r2SCAN meta-GGA gives a Zn atom (bonded to 3 O; to 4 O without the defect; 2.61 Å from the defect) at an O vacancy holding one H (charge +1; as H on metal; the missing O was bonded to 2 In and 1 Zn; nearest metals In at 2.0 Å, In at 2.2 Å, Zn at 2.6 Å, Ga at 3.4 Å and Ga at 3.6 Å) in amorphous form of InGaZnO4 (remark: not checked against measurements; a learned potential made the glass; includes a lasting rearrangement of the glass; without the cell's charged background, about 0.2 eV higher per unit of positive charge; with the core hole its sign may differ) an initial-state Zn 1s core-level binding energy shift relative to the Zn average in the defect-free film of 0.49 eV and an initial-state Zn 1s core-level binding energy shift relative to the same atom in the defect-free structure of 0.91 eV.